First-principles data

| crystal | space group | method | specific heat capacity at constant volume cV (T = 298 K) [J/(g K)] |
|---|---|---|---|
| RbKS | Pnma | r²SCAN+rVV10 | 0.463 |
| K2SrP2O6 | C2/m | r²SCAN | 0.626 |
| BaAu2O4 | I4_1/a | r²SCAN | 0.234 |
| GaAlP2 | P-4m2 | r²SCAN | 0.530 |
| Sr2CuGaO3S | P4/nmm | r²SCAN | 0.444 |
| C16H24AgKN4O12 | I4/m | r²SCAN+rVV10 | 1.00 |
| HfZrRh2Sb2 | R3m | r²SCAN | 0.198 |
| HfSi2O6 | C2/c | r²SCAN | 0.435 |
| MgTe | P42/mnm | r²SCAN+rVV10 | 0.308 |
| Ca3Sb2 | P-3m1 | r²SCAN+rVV10 | 0.330 |
| NiFeO3 | R3 | r²SCAN+U | 0.585 |
| rhombohedral SmOF | - | r²SCAN | 0.340 |
| PrCuS2 | P2_1/c | r²SCAN | 0.347 |
| Mg2MnO4 | Cmmm | r²SCAN+U | 0.738 |
| spinel MgIn2S4 | - | r²SCAN | 0.415 |
| Sr6CdZr(BO3)6 | R-3 | r²SCAN | 0.506 |
| BaGdFe2O5 | Pmma | r²SCAN+U | 0.384 |
| Pd2P2O7 | C2/c | r²SCAN | 0.462 |
| Zn3BeTe4 | I-42m | r²SCAN+rVV10 | 0.260 |
| NaCaAlF6·H2O | P21/c | r²SCAN | 0.985 |
| Dy3GaS6 | Cmc2_1 | r²SCAN | 0.304 |
| Sr2ZnO3 | Pnma | r²SCAN | 0.447 |
| IrSbSe4 | C2/m | r²SCAN+rVV10 | 0.225 |
| Fe2SeS | P4mm | r²SCAN+rVV10 | 0.409 |